Simulation summary

Within DFT-PBE, tetragonal CoPd₃Si₄ [#99] is found to have a density of states within about 0.2 eV of the Fermi level of 0.241 states/eV per atom.